DFT results

v2-sregTM predicts that CrFe5Zn2 (I4/mmm) (remark: doubtful) has an electronic density of states near the Fermi level (within about 0.2 eV) of 0.511 states/eV per atom, a near-E_F spin polarization of -29.73 % and a maximum site-projected spin moment of 1.884 Bohr magnetons.
PBEsol gives intermetallic CoPt4 (I4/mmm, #139) (+0.8% isotropic strain within the (001) plane) an electronic density of states near the Fermi level (within about 0.2 eV) of 1.412 states/eV per atom, a near-E_F spin polarization of -9.46 %, a maximum site-projected spin moment of 1.920 Bohr magnetons, an orbital part of the moment on the most strongly magnetic element of 0.062 Bohr magnetons and an average in-plane stress (σ_xx + σ_yy)/2 (tensile > 0) of 2.674 GPa.
PBEsol gives V2Re2Mo3 (C2/m) an electronic density of states near the Fermi level (within about 0.2 eV) of 0.632 states/eV per atom.
LDA (VWN) predicts that intermetallic Au5In (P2/m, #10) has an electronic density of states near the Fermi level (within about 0.2 eV) of 0.309 states/eV per atom.
rVV10 gives intermetallic FeCo4Ni (P6/mmm, #191) (in the unit cell of FeCo4Pt) an electronic density of states near the Fermi level (within about 0.2 eV) of 0.918 states/eV per atom, a near-E_F spin polarization of -66.07 %, a maximum site-projected spin moment of 2.749 Bohr magnetons, a magnetocrystalline anisotropy energy E_MCA (positive favors an easy axis) of -0.046 meV per atom, a MCA energy density (+ easy axis, − easy plane) of -0.601 MJ/m³ and an orbital part of the moment on the most strongly magnetic element of 0.074 Bohr magnetons.
PBEsol gives Pt4GeS4Se (R3m, #160) an electronic density of states near the Fermi level (within about 0.2 eV) of 0.495 states/eV per atom.
rev-vdW-DF2 gives SbInPAs (R3m, #160) (at 2 gigapascals) an electronic density of states near the Fermi level (within about 0.2 eV) of 0.229 states/eV per atom and an average Fermi velocity of 5.185 10⁵ m/s.
SCAN+rVV10 predicts that intermetallic NbIr2Al5 (I4/mmm, #139) (in the unit cell of NbNi2Al5) has an electronic density of states near the Fermi level (within about 0.2 eV) of 0.081 states/eV per atom.
PBEsol predicts that intermetallic Zr5FeZn4 (P4/mmm, #123) has an electronic density of states near the Fermi level (within about 0.2 eV) of 0.499 states/eV per atom, a near-E_F spin polarization of 10.67 %, a maximum site-projected spin moment of 0.972 Bohr magnetons, a magnetocrystalline anisotropy energy E_MCA (positive favors an easy axis) of 0.002 meV per atom, a MCA energy density (+ easy axis, − easy plane) of 0.022 MJ/m³ and an orbital part of the moment on the most strongly magnetic element of 0.027 Bohr magnetons.
PBEsol gives Hg2PoTe (P4/mmm, #123) (+3% uniaxial strain parallel to [110]) an electronic density of states near the Fermi level (within about 0.2 eV) of 0.580 states/eV per atom, an average Fermi velocity of 8.138 10⁵ m/s and a uniaxial tensile stress (negative in compression) of 2.238 GPa.
LDA gives CdSnTe2 (cadmium tin telluride) (P4/mmm, #123) an electronic density of states near the Fermi level (within about 0.2 eV) of 0.240 states/eV per atom, an average Fermi velocity of 6.833 10⁵ m/s, a polycrystalline shear modulus in the Voigt-Reuss-Hill approximation of 27.43 GPa, a modulus of elasticity (Hill average) of 71.09 GPa, an elastic stiffness constant C11 of 93.24 GPa and an elastic stiffness constant C12 of 58.47 GPa.
revTPSS gives PdCu2Al3 (P4/mmm) (-1.6% biaxial strain in the (001) plane) an electronic density of states near the Fermi level (within about 0.2 eV) of 0.215 states/eV per atom.
vdW-DF predicts that orthorhombic PdGe (at 2.5 gigapascals) has an electronic density of states near the Fermi level (within about 0.2 eV) of 0.247 states/eV per atom.
rev-vdW-DF2 predicts that Zr3Rh2PdAlIn2 (Amm2, #38) (+2% isotropic strain within the (001) plane) has an electronic density of states near the Fermi level (within about 0.2 eV) of 0.551 states/eV per atom.
PBEsol gives V3GeC (Cmcm, #63) an electronic density of states near the Fermi level (within about 0.2 eV) of 0.642 states/eV per atom.
HSE06 gives V3GaC (vanadium gallium carbide) (Pm-3m, #221) (in the unit cell of Ti3GaC) an electronic density of states near the Fermi level (within about 0.2 eV) of 0.244 states/eV per atom, a near-E_F spin polarization of -15.66 %, a polycrystalline shear modulus in the Voigt-Reuss-Hill approximation of 108.2 GPa, a modulus of elasticity (Hill average) of 253.1 GPa, an elastic stiffness constant C11 of 294.4 GPa and an elastic stiffness constant C12 of 43.96 GPa.
r²SCAN+rVV10 gives Sn2SiPTe2 (P-4m2, #115) an electronic density of states near the Fermi level (within about 0.2 eV) of 0.493 states/eV per atom.
WC gives intermetallic BaCo2Pb2 (I4/mmm, #139) an electronic density of states near the Fermi level (within about 0.2 eV) of 0.819 states/eV per atom, a near-E_F spin polarization of -9.16 % and a maximum site-projected spin moment of 0.636 Bohr magnetons.
AM05 gives La5CSe4 (I4, #79) an electronic density of states near the Fermi level (within about 0.2 eV) of 0.514 states/eV per atom.
r²SCAN gives intermetallic Sc4PtNi2Ga (R-3m, #166) an electronic density of states near the Fermi level (within about 0.2 eV) of 0.596 states/eV per atom, a polycrystalline shear modulus in the Voigt-Reuss-Hill approximation of 46.56 GPa, a modulus of elasticity (Hill average) of 123.2 GPa, an elastic stiffness constant C11 of 184.0 GPa, an elastic stiffness constant C12 of 86.23 GPa and an elastic stiffness constant C13 of 78.24 GPa.
PBEsol predicts that CaFeSi2 (Cmcm) has an electronic density of states near the Fermi level (within about 0.2 eV) of 0.743 states/eV per atom and a maximum site-projected spin moment of 0.686 Bohr magnetons.
r²SCAN gives Zr2MoSi2 (P4/mbm) (+3.6% shear strain between [110] and [001]) an electronic density of states near the Fermi level (within about 0.2 eV) of 0.341 states/eV per atom, an E(ε) − E(0) of 9.593 meV per atom and a shear stress σ_s of 4.966 GPa.
BLYP gives intermetallic Au2Sn (Fm-3m, #225) an electronic density of states near the Fermi level (within about 0.2 eV) of 0.417 states/eV per atom, an average Fermi velocity of 10.13 10⁵ m/s, an elastic stiffness constant C11 of 58.13 GPa, an elastic stiffness constant C12 of 61.16 GPa and an elastic stiffness constant C44 of -5.07 GPa.
PBEsol gives intermetallic ZrIr2Au (P4/mmm, #123) (+1% uniaxial strain parallel to [001]) an electronic density of states near the Fermi level (within about 0.2 eV) of 0.755 states/eV per atom, an average Fermi velocity of 3.390 10⁵ m/s, an E(ε) − E(0) of 1.161 meV per atom and a uniaxial tensile stress (negative in compression) of 2.334 GPa.